We ran r²SCAN on the (011) surface of CaPtZn2 in Pnma and found that its specific surface energy is 0.9 J/m^2.
We ran r²SCAN on the (110) facet of BaPr2PdO5 in P4/mbm, tetragonal and found that its specific surface energy is 1.4 J/m^2.
When the (10-14) facet of Mg2RhCu3 in R-3m, rhombohedral is calculated with r²SCAN, the specific surface energy is 1.5 J/m^2.
We ran r²SCAN on the (021) facet of Ca2Pd3 in Cmce, orthorhombic and found that its specific surface energy is 0.9 J/m^2.